DFT results

## GdGaO3 (001)/PoO2 (110) junction
r²SCAN+rVV10 with HSE06 band edges results
remark: 4f levels left out; this method missed its lab check
CBO (GdGaO3 relative to PoO2): 3.55 eV